Simulation summary

P on Si's site with added H near the interface of nitrided SiO2 on the polar faces of 4H-SiC, Si-face 4H-SiC(0001)/nitrided SiO2 interface 1, 3.3 Å on the 4H-SiC side by hybrid DFT (HSE06) (remark: one site in one model; the passivant doesn't stay bonded at the defect; its depth differs with its charge; not checked against measurements) => binding energy (bound if positive) versus interstitial H at a depth of 4.9 Å in 4H-SiC, Fermi energy at the VBM of 4H-SiC -0.13 eV